Q: What does HISS give for oxygen vacancy (V_O) in low-density amorphous InGaZnO$_{4}$ (ρ = 5.53 g/cm³) (structure 7, 168 atoms per cell, E$_{F}$ = E$_{C}$, μ = ½E(O$_{2}$)) (remark: a learned potential made the glass; not checked against measurements; corrected for the glass's own relaxation)?
A: The minimum formation energy among the sites for charge 0 is 2.92 eV.